Sr2Pt3Sn (space group R-3m), Ba substituting for Sr, 1 in 8 / HSE / substitution energy: 0.37 eV
Al4GaIn2P7 (space group Imm2, No. 44), neutral antisite Ga on the P sublattice (next to 4 Al), 28-atom cell, from the pure elements / PET-OMat-S (machine-learned potential) / formation energy: 3.26 eV
SnCuAg2 (space group P4/mmm, No. 123) / HSE / density of states within about 0.4 eV of the Fermi level: 0.262 states/eV per atom
Ag3SnSe3 (space group R-3), Ge substituting for Sn, 1 in 4 / SOGGA (remark: doubtful: it includes the strain energy of another functional's geometry) / substitution energy: 0.72 eV
Al5AuPtLa (space group Imm2, No. 44) / r²SCAN / density of states within about 0.2 eV of the Fermi level: 0.279 states/eV per atom
Ni2MgP2 (space group I4/mmm, No. 139), Fe substitutional on Ni, 1 in 10 / GGA-PBEsol / substitution energy: -0.04 eV
La4YSn3 (space group I4/mcm), (101) surface, 11.1 Å film / r²SCAN / surface energy: 0.89 J/m2
SnZr2S6 (space group P-3m1, No. 164), Te substitutional on S (site 3 of 3), 1 in 24 / HSE06+D3 / lattice constant a: 3.668 Å / lattice constant c: 18.35 Å / mean distance from the doped site to its 3 nearest neighbours: 2.886 Å / change in volume per atom: 2.097 %